ordered Mg₀.₂₅Zn₀.₇₅S in Pmn2₁, (100)-oriented surface, film 5.7 angstroms in thickness by PBE+D3(BJ) (remark: doubtful: it includes the strain energy of another functional's geometry) -> surface energy γ 0.8 J/m^2
PtPdSi₂ in Pmc2₁, (010)-oriented surface, film 6.0 angstroms in thickness by GGA-PBEsol -> surface energy γ 2.2 J/m^2
CrPAs in C2/m, (100)-oriented surface, film 14.6 angstroms in thickness by SevenNet-0 (machine-learned potential) -> surface energy γ 1.0 J/m^2
HfTaSi in Amm2, (010)-oriented surface, film 5.3 angstroms in thickness by GGA-PBEsol (remark: doubtful: it includes the strain energy of another functional's geometry) -> surface energy γ 2.4 J/m^2